DFT results

Compound  Space group  Theory  Remark  Hole eff. mass (directional harmonic avg.) [m_e]
triclinic Au₂AsPSe₈  P1  rVV10  doubtful  0.987
tetragonal Li₂BeSnTe₄  I4̄  PBEsol+D3  -  0.386
orthorhombic BaAg₂SiSe₄  I222  DFT-PBEsol  doubtful: the gap is so narrow that the bands may be inverted  0.301
Pt2ZrTiS4Se4  C2/m  r²SCAN+D3(BJ)  doubtful  0.258